1. Co1 Cu2 [Fm-3m, cubic]: PET-OMat-S (machine-learned potential) K$_0$ 107 GPa
2. Nb1 Ru1 [P4/mmm, tetragonal], +2.4% strain applied along the [110] axis: DFT (PBE) (remark: doubtful) strain energy per atom 3.771 meV per atom
3. Mg4 Nb1 O8 Sc1 [I-4, tetragonal]: DFT (PBE) (remark: doubtful) directional harmonic mean hole mass ⟨1/m$_h$*⟩⁻¹ 5.545 mₑ
4. Ba1 O6 Sr1 Zr2 [R3m, rhombohedral]: DFT (PBEsol) E$_f$ -3.4 eV atom⁻¹
5. As1 Ti1 [Fm-3m, cubic]: r2SCAN meta-GGA K$_0$ 124 GPa
6. Bi1 Na1 Te2 [I4$_1$/amd, tetragonal]: DFT (PBEsol) energy difference ΔE with respect to the P4/mmm phase -73.01 meV per atom
7. Sc3GaAl2N6 [Cm], on the lattice of Sc3InAl2N6: r2SCAN meta-GGA mean NN distance 1.976 Å, mean Ga-site bond distance (CN = 4) 2.046 Å
8. Ge5 Si9 [R3m, rhombohedral], -4.5% equibiaxial strain in (0001): DFT (PBEsol) a-axis lattice constant 3.720 Å, cell length c 68.25 Å, density 3.751 g cm⁻³, mean NN distance 2.321 Å, shortest center-to-vertex distance in the Ge coordination polyhedron 2.324 Å, maximum first-shell bond length around germanium 2.389 Å